First-principles data

We ran r²SCAN on V2ZnHg3Ga2 (space group Fmmm) and found that its bulk modulus B is 118 GPa.
When the (110) surface of Y2IrIn (space group P4/mmm) (4.9 Å film) is calculated with r²SCAN, the density of states within about 0.2 eV of the Fermi energy is 0.595 states/eV per atom.
We ran r²SCAN on the point defect Pd_Co in VCo3 (space group Pm-3m) (1/24 substitution) and found that its density of states within about 0.4 eV of the Fermi energy is 0.814 states/eV per atom.
When a neutral Cd vacancy (site 1 of 4) in Cd4Zn3S4Se3 (space group R3m) (42-atom cell) is calculated with DFT-LDA (remark: doubtful: the moment doesn't fit the electron count, so bands are partly filled on this k-mesh), the total magnetic moment per cell is 0.977 μ_B and the maximum atom-resolved spin moment is 0.458 μ_B.
When Sr2Bi2Cu2S4TeSe (space group Amm2) is calculated with HSE (remark: doubtful: it includes the strain energy of another functional's geometry), the ΔE_mix vs. Cmcm SrBiCuS2Se and Cmcm SrBiCuS2Te is 5.261 meV/atom.
We ran HSE on the point defect Zr_Ce in CeCoGe3 (space group I4mm) (1/5 substitution) (remark: doubtful: the cells may be in different spin or electronic states, so their differences needn't come from the stated change) and found that its ΔE_sub is 1.7 eV.
When the (110) surface of TiCu8 (space group I4/mmm) (10.9 Å thick) is calculated with r²SCAN+D3(BJ)-ATM, the workfunction is 4.5 eV.
We ran GGA-PBEsol on the point defect In_Si in diiron silicide (Fe2Si) (space group P-3m1) (1/12 substitution) and found that its ΔE_sub is 3.0 eV.
We ran HSE on W2RuPt (space group I4/mmm) and found that its density of states within about 0.4 eV of the Fermi energy is 0.357 states/eV per atom.
When Ag3AuSn4Sb4 (space group P-43m) is calculated with HSE, the theoretical band-gap energy is 0.0 eV.
We ran DFT-LDA on HgSb2SeSCl2 (space group Cm) (remark: doubtful: it includes the strain energy of another functional's geometry) and found that its E_form is -0.5 eV atom⁻¹.
We ran DFT-LDA on a 2D slab of CrGa2S4 (space group P-3m1) (1 monolayer) and found that its density of states within about 0.2 eV of the Fermi energy is 0.212 states/eV per atom, its degree of spin polarisation around EF is -98.12 %, its maximum atom-resolved spin moment is 1.911 μ_B, its MAE per atom (> 0 for easy axis) is -0.044 meV/atom, its magnetocrystalline anisotropy energy per unit film area (positive for an easy axis) is -0.453 mJ/m² and its μ_orb of the most magnetic element is -0.011 μ_B.
We ran r²SCAN on TiNbGe (space group P-62m) and found that its density of states within about 0.4 eV of the Fermi energy is 0.734 states/eV per atom.
When the (110) surface of In2AsSb (space group I-42d) (11.2 Å thick) is calculated with MS-B86bl (remark: doubtful: it includes the strain energy of another functional's geometry), the surface energy per unit area is 0.4 J m⁻².
We ran r²SCAN on the point defect Vac_Zn^0 (site 2 of 2) in MnZn2O3 (space group Cc) (36-atom supercell) and found that its mean radial displacement of the defect's first coordination shell (positive outward) is 0.327 Å and its greatest distance moved by any host atom is 0.428 Å.
When the point defect P_Se in Cd2SSe (space group P-4m2) (1/8 substitution) is calculated with r²SCAN, the unit-cell parameter a is 4.205 Å, the cell parameter along the c axis is 12.14 Å, the ⟨dNN⟩ (dopant site, 4-fold coordination) is 2.519 Å and the ΔV_atom/V_atom is -0.821 %.